Simulation summary

With r2SCAN+D3(BJ), we obtain for PtPdSe4 (C2/m) a D_calc of 7.676 g/cm3, an average nearest-neighbor distance of 2.505 Å, a lattice parameter a of 11.56 Å, a cell length b of 3.685 Å, a lattice parameter c of 6.382 Å and a β (conventional cell) of 100.7 deg.
Calculations on FeCo5Ni12 (Cmmm) with HSE12 yield a theoretical bandgap energy of 0.0 eV.
Calculations on Zr2V3Al (R-3m) with r2SCAN yield an electronic DOS in a window of about ±0.4 eV centered on the Fermi energy of 1.482 states/eV per atom.
With SCAN, we obtain for CdGeO3 ilmenite (R-3) (remark: doubtful: it includes the strain energy of another functional's geometry) an E_f of -1.7 eV/atom.
Calculations on a Ga atom occupying a Sn lattice site (GaSn) in ordered Mg2Si0.25Sn0.75 (Pm-3m) (1/6 substitution) with r2SCAN+SOC yield a substitution energy of 0.5 eV.
Calculations on ZrVAg(101) (P4/nmm) (11.8 Å thick layer) with r2SCAN yield an electronic DOS in a window of about ±0.2 eV centered on the Fermi energy of 0.964 states/eV per atom.
With PBEsol, we obtain for BaZnPb (Cmcm) a theoretical bandgap energy of 0.0 eV.
With r2SCAN, we obtain for a (100) surface slab of RuRh4Pt4 (thickness ≈ 8 Å, indices referred to the ordered cell) a work function φ of 4.8 eV.
Calculations on the (010) surface of ScO2 (C2/m) (10.1 Å film) with r2SCAN+D3(BJ) yield an E_vac − E_VBM of 4.9 eV.
With r2SCAN, we obtain for the (100) surface of Bi2CuO4 (copper bismuth oxide) (I4/mmm) (3.9 Å thick layer) a surface energy per unit area of 0.7 J m⁻².
Calculations on the (110) surface of Hf2ZrNi (P4/mmm) (11.2 Å film) with mBEEF yield an electronic DOS in a window of about ±0.2 eV centered on the Fermi energy of 0.911 states/eV per atom.
With PBEsol, we obtain for Bi2AsTe (R-3m) (remark: doubtful) an electronic DOS in a window of about ±0.2 eV centered on the Fermi energy of 0.578 states/eV per atom and a ⟨vF⟩ of 9.424 10⁵ m/s.